Calculated properties

Al2O3 on In3GaZn2O8 (both amorphous), Al atom (bonded to 4 O at 1.73 to 1.83 Å; 2.4 Å from the defect's centre; 0.8 Å into the amorphous Al2O3 from the interface) at an O vacancy with added H (charge +3; 1.2 Å into the amorphous In3GaZn2O8 from the interface) in a stack by HSE06 ΔSCF (remark: atoms' shifts narrowly missed their lab check; one small model of the interface; includes a wider rearrangement of the stack; atoms move off their sites; the passivant doesn't stay bonded at the defect; the frozen core made Al's shifts 12% off in test molecules) -> Al 2p core-electron binding energy shift (ΔCEBE), zeroed at the interior average of the amorphous Al2O3 film without the defect 1.80 eV
Al2O3 on InGaZn4O7 (both amorphous), Al atom (bonded to 3 O at 1.77 to 1.79 Å and 1 N at 1.78 Å; bonded to the added N; 5.1 Å into the amorphous Al2O3 from the interface) at an O vacancy with added N (charge -1; 5.3 Å into the amorphous Al2O3 from the interface) in a stack by HSE06 ΔSCF (remark: atoms' shifts narrowly missed their lab check; one small model of the interface; the frozen core made Al's shifts 12% off in test molecules) -> EB(Al 2p, with defect) − EB(Al 2p, same atom without defect) -1.32 eV
amorphous Al2O3 on amorphous InGaZnO4, Al atom (bonded to 5 O at 1.80 to 2.00 Å; bonded to the added O; 3.5 Å into the amorphous Al2O3 from the interface) at interstitial O (charge -2; 1.8 Å into the amorphous Al2O3 from the interface) in a stack by PBEsol ΔSCF on HSE06 geometries (remark: atoms' shifts narrowly missed their lab check; one small model of the interface; includes a wider rearrangement of the stack; atoms move off their sites; the frozen core made Al's shifts 12% off in test molecules) -> EB(Al 2p, with defect) − EB(Al 2p, same atom without defect) -0.21 eV, Al 2p initial-state shift referenced to the same atom without the defect -0.14 eV, final-state contribution to the Al 2p core-level shift relative to the same atom without the defect -0.07 eV
wurtzite AlN (space group P63mc), C on N's site next to Li on Al's site, charge -1, atom: Al with 3 N at 1.87 to 1.93 Å and 1 C at 1.93 Å, 1.9 Å from the defect by r2SCAN ΔSCF (remark: such values missed their lab check, which had only other elements) -> EB(Al 2p) − EB(Al 2p, perfect crystal) -0.85 eV, initial-state contribution to the Al 2p core-level shift relative to the perfect crystal -0.70 eV, screening contribution to the Al 2p binding-energy shift with respect to the pristine crystal -0.15 eV
hexagonal La2O3 (space group P-3m1), Al on La's site next to Sr on La's site, charge -1, atom: Al with 4 O at 1.79 to 1.81 Å, part of the defect by HSE06 ΔSCF on r2SCAN geometries (remark: such values missed their lab check, which had only other elements) -> ΔEB(Al 2p) relative to Al_La (q = 0) -0.17 eV
HfO2 on Al2O3 (both amorphous), Al atom (bonded to 3 O at 1.78 to 1.83 Å and 1 Al at 2.66 Å; 1.5 Å from the defect's centre; 4.7 Å into the amorphous Al2O3 from the interface) at an O vacancy (charge 0; 5.1 Å into the amorphous Al2O3 from the interface) in a stack by r2SCAN ΔSCF on HSE06 geometries (remark: atoms' shifts narrowly missed their lab check; one small model of the interface; the frozen core made Al's shifts 12% off in test molecules) -> Al 2p core-electron binding energy shift (ΔCEBE), zeroed at the interior average of the amorphous Al2O3 film without the defect -1.15 eV
ordered Hf0.5Zr0.5O2 (space group Pc, monoclinic), Al_Zr-Ga_Hf complex, polar orthorhombic phase, Hf and Zr in alternate (001) planes, charge -2, atom: Al with 6 O at 1.87 to 2.09 Å, part of the defect by r2SCAN ΔSCF (remark: such values missed their lab check, which had only other elements) -> ΔEB(Al 2p) relative to Al_Hf (q = -1) -0.23 eV, initial-state Al 2p binding-energy shift with respect to the Al_Hf defect with charge -1 -0.26 eV, final-state component of the Al 2p CLS (vs. Al_Hf with q = -1) 0.03 eV
Al2O3 on (0001) 4H-SiC, Al atom (bonded to 4 O at 1.80 to 1.98 Å and 1 Al at 2.71 Å; 1.5 Å from the defect's centre; 1.5 Å into the amorphous Al2O3 from the interface at the C face (000-1) of 4H-SiC) at an O vacancy (charge 0; 2.1 Å into the amorphous Al2O3 from the interface at the C face (000-1) of 4H-SiC) in a stack by HSE06 ΔSCF (remark: atoms' shifts narrowly missed their lab check; one small model of the interface; the frozen core made Al's shifts 12% off in test molecules) -> Al 2p core-electron binding energy shift (ΔCEBE), zeroed at the interior average of the amorphous Al2O3 film without the defect -1.30 eV
Al2O3 on SiO2 (both amorphous), Al atom (bonded to 4 O at 1.75 to 1.84 Å; 3.0 Å from the defect's centre; 5.4 Å into the amorphous Al2O3 from the interface) at an O vacancy (charge +2; 5.2 Å into the amorphous Al2O3 from the interface) in a stack by PBEsol ΔSCF on HSE06 geometries (remark: atoms' shifts narrowly missed their lab check; one small model of the interface; includes a wider rearrangement of the stack; the frozen core made Al's shifts 12% off in test molecules) -> Al 2p core-electron binding energy shift (ΔCEBE), zeroed at the interior average of the amorphous Al2O3 film without the defect 0.85 eV, initial-state component of the Al 2p binding-energy shift, referenced to the average peak position inside the pristine a-Al2O3 0.85 eV, core-hole relaxation contribution to the Al 2p chemical shift vs. the defect-free a-Al2O3 interior average 0.00 eV
wurtzite GaN (space group P63mc), Al on Ga's site next to Ge on Ga's site, charge +1, atom: Al with 4 N at 1.88 to 1.94 Å, part of the defect by PBEsol ΔSCF on r2SCAN geometries (remark: such values missed their lab check, which had only other elements) -> ΔEB(Al 2p) relative to Al_Ga (q = 0) 0.49 eV
Al2O3 on In0.5Ga0.5As(110), Al atom (bonded to 1 F at 1.79 Å, 3 O at 1.83 to 1.90 Å and 1 As at 2.51 Å; bonded to the added F; 1.6 Å into the amorphous Al2O3 from the interface) at an As dangling bond (backed by two Ga and one In) with added F (charge -2; 0.7 Å into the amorphous Al2O3 from the interface) in a stack by r2SCAN ΔSCF on HSE06 geometries (remark: atoms' shifts narrowly missed their lab check; one small model of the interface; the alloy is an ordered stand-in; the passivant doesn't stay bonded at the defect; the defect has rebonded away from its first site; the frozen core made Al's shifts 12% off in test molecules) -> Al 2p core-electron binding energy shift (ΔCEBE), zeroed at the interior average of the amorphous Al2O3 film without the defect -1.44 eV
Al2O3 on InGa3Zn2O8 (both amorphous), Al atom (bonded to 4 O at 1.74 to 1.83 Å; 2.7 Å from the defect's centre; 2.7 Å into the amorphous Al2O3 from the interface) at an O vacancy with added 2 H (charge +4; 0.4 Å into the amorphous Al2O3 from the interface) in a stack by PBEsol ΔSCF on HSE06 geometries (remark: atoms' shifts narrowly missed their lab check; one small model of the interface; includes a wider rearrangement of the stack; an unsure alignment; the passivant doesn't stay bonded at the defect; the frozen core made Al's shifts 12% off in test molecules) -> Al 2p core-electron binding energy shift (ΔCEBE), zeroed at the interior average of the amorphous Al2O3 film without the defect 1.32 eV, initial-state component of the Al 2p binding-energy shift, referenced to the average peak position inside the pristine a-Al2O3 1.29 eV, core-hole relaxation contribution to the Al 2p chemical shift vs. the defect-free a-Al2O3 interior average 0.03 eV
rhombohedral LaAlO3 (space group R-3c), F on O's site next to a vacancy of La, charge -2, atom: Al with 5 O at 1.86 to 1.91 Å and 1 F at 1.98 Å, 2.0 Å from the defect by PBEsol ΔSCF on r2SCAN geometries (remark: such values missed their lab check, which had only other elements) -> EB(Al 2p) − EB(Al 2p, perfect crystal) 0.13 eV
α-Al2O3 (space group R-3c, rhombohedral), La_Al-V_O complex, charge +2, atom: Al with 5 O at 1.75 to 1.94 Å, 2.2 Å from the defect by HSE06 ΔSCF on r2SCAN geometries (remark: such values missed their lab check, which had only other elements) -> EB(Al 2p) − EB(Al 2p, perfect crystal) 0.91 eV
zinc-blende AlAs (space group F-43m, cubic), C_As-H_i complex, charge 0, atom: Al with 1 C at 2.02 Å and 3 As at 2.48 to 2.53 Å, 2.0 Å from the defect by PBEsol ΔSCF on r2SCAN geometries (remark: such values missed their lab check, which had only other elements; one k-point can split like atoms by about 0.3 eV) -> EB(Al 2p) − EB(Al 2p, perfect crystal) -0.06 eV